## Ca2Al2Se5 (Ima2, No. 46)
DFT (PBEsol) results
lowest Γ-point phonon frequency excluding acoustic modes (imaginary reported as negative): 29.42 cm⁻¹

## Li3H2F (Immm, No. 71)
HSE06 hybrid DFT results
lowest Γ-point phonon frequency excluding acoustic modes (imaginary reported as negative): 269.6 cm⁻¹

## As2Sb2S3 (R-3m, No. 166)
r2SCAN+D3(BJ) results
remark: doubtful: it relaxed to a cell whose proportions differ from the given one's by over 8%
lowest Γ-point phonon frequency excluding acoustic modes (imaginary reported as negative): -99.85 cm⁻¹

## Ga2AlP2Bi (Imm2)
MACE-MPA-0 (machine-learned potential) results
remark: without LO-TO splitting
ω_max(Γ): 396 cm⁻¹

## ZrNbRe2 (P4/mmm, No. 123), [100]–[001] shear strain: +2.25%
HSE06 hybrid DFT results
mean density of states in a window of roughly ±0.2 eV centred on EF: 0.479 states/eV per atom
Fermi-surface average of vF: 6.190 10⁵ m/s
strain-induced change in total energy: 2.318 meV per atom
shear stress τ: 2.012 GPa

## IrSi2 (Cmce, No. 64)
r2SCAN meta-GGA results
atomic volume: 14.7 Å3/atom

## MoW3O12 (Pm)
SCAN0 results
calculated bandgap energy: 3.55 eV

## WRu3N4 (P3m1, No. 156)
DFT (PBEsol) results
formation energy per atom: 0.18 eV atom⁻¹